| formula | case | theory | remark | result |
|---|---|---|---|---|
| Si(100)-(2×1), with one H on each dimer atom | etch step (*Si)2(*SiH)SiF + HF(g) + H2O(g) → (*Si)2SiF2 + *SiH2 + H2O(g) (HF breaking the Si-Si dimer bond, with H2O as the proton's relay; biaxially strained by -2%), 1.14 nm² cell | r²SCAN+rVV10 | its k-points omit Γ, so the gap may be too wide | slab HOMO energy vs. vacuum before the reaction step -5.24 eV; vacuum-aligned LUMO level of the starting slab -3.62 eV; highest occupied eigenvalue of the reacted slab, referenced to the vacuum level, with no gas-phase products present -5.26 eV |
| β-Si3N4(0001) with NH2 and NH coverages of 6.0 and 6.0 nm⁻² | etch step (*N)2(*NH)SiBr + H2O(g) → (*N)2SiBr(OH)···*NH2 (H2O adding across the Si-N back bond (to *NH)), simulation box with 1.50 nm² in-plane area | r²SCAN+rVV10 | - | slab HOMO energy vs. vacuum before the reaction step -4.57 eV; vacuum-aligned LUMO level of the starting slab -0.64 eV; change in outward dipole moment per cell from the initial surface to the transition state -0.02 e Å |
| amorphous SiO2 surface with 1.4 free OH/nm² | etch step (*O)3SiF + H2O(g) → (*O)2SiF(OH) + *OH (H2O breaking the Si-O back bond), Si site, starting coordination 1 F (1.58 Å) + 3 O (1.62, 1.64, 1.66 Å), rupture of the 1.66 Å bond, lateral cell area 1.45 nm² | r²SCAN+rVV10 | one patch of a glass that a learned potential made; one site of one small amorphous model; the surface is metastable, as it has a lower form | slab HOMO energy vs. vacuum before the reaction step -8.06 eV; vacuum-aligned LUMO level of the starting slab -2.29 eV; change in outward dipole moment per cell from the initial surface to the transition state 0.15 e Å |
| (2×1)-reconstructed Ge(100) surface with each dimer atom capped by a single H | etch step (*Ge)2(*GeH)GeH + HCl(g) → (*Ge)2GeHCl + *GeH2 (HCl breaking the Ge-Ge dimer bond), simulation box with 1.28 nm² in-plane area | r²SCAN+rVV10 | its k-points omit Γ, so the gap may be too wide | slab HOMO energy vs. vacuum before the reaction step -4.92 eV; vacuum-aligned LUMO level of the starting slab -3.54 eV |
| bare α-Al2O3(1-102) | etch step HBr(g) → Br (on 1 Al) + H (on 1 O) (HBr splitting its H-Br bond, starting over Al and O), 1.22 nm² cell | r²SCAN+rVV10 | - | slab HOMO energy vs. vacuum before the reaction step -6.57 eV; vacuum-aligned LUMO level of the starting slab -1.81 eV; change in outward dipole moment per cell from the initial surface to the adsorbed products -0.36 e Å |
| amorphous HfO2 with 6.7 OH per 100 Å² of surface | full inhibitor layer of butylamine (bound by BuNH2 + OH* → C4H10N* + H2O), grafting density 4.2 molecules/nm², 1.19 nm² simulation cell | r²SCAN+rVV10 | one patch of a glass that a learned potential made; the full layer is unfavourable at 200 °C and 100 Pa | highest occupied level of the slab relative to vacuum -4.71 eV; vacuum-referenced conduction band minimum (CBM) of the slab -1.03 eV |